reaction Al(dmap)(CH3)* → Al(CH3)* + dmap* on Al-terminated θ-CuAl2(001), dmap: 1-dimethylamino-2-propoxide by rev-vdW-DF2 (remark: the surface itself rearranges) → Al-O distance in the transition state (breaking bond) 2.81 Å, magnitude of the transition state's imaginary frequency (rigid slab) 62 cm-1, zero-point correction to the forward barrier -0.03 eV